When Mn6CAs2 (space group P-31m) (at 10 GPa) is calculated with mBEEF (remark: doubtful: the cell isn't fully relaxed), the net moment is 1.38 μB/atom.

When V2WO6 (space group C2, no. 5) is calculated with PBEsol (remark: not the ground state), the net moment is 0.44 μB/atom.

We ran AK13 on H8Ni3P2O12 (space group P21/c) and found that its net moment is 0.24 μB/atom.

We ran PBEsol on Ta6VFe (space group Pmmm) and found that its net moment is 0.02 μB/atom.

When NiPtFe3Cu (space group Pmm2, no. 25) (at 2.5 GPa) is calculated with r2SCAN, the net moment is 1.62 μB/atom.

We ran HSE06 on Ag2Cr3TaS8 (space group R-3m) (spins parallel) and found that its net moment is 0.64 μB/atom.

When Mn2PbF6 (space group P-31m, no. 162) is calculated with DSH, the net moment is 1.11 μB/atom.

When PdCo3Fe (space group P-1, no. 2) (+1.5% uniaxial strain parallel to [010]) is calculated with r2SCAN, the net moment is 1.73 μB/atom.

We ran r2SCAN on Rh4Co4Hg4Al3Ga (space group P-43m) (at 3 GPa) and found that its net moment is 0.33 μB/atom.

We ran r2SCAN on W2CoPt9 (space group P4/mmm) and found that its net moment is 0.08 μB/atom.

We ran PBEsol+SOC on C12H24MnN6O2S4 (space group P21/c) and found that its net moment is 0.10 μB/atom.

We ran HSE06 on CeSF (cerium fluorosulfide) (space group P4/nmm, no. 129) (+1.5% (001) biaxial strain, out-of-plane dimension fixed) and found that its net moment is 0.33 μB/atom.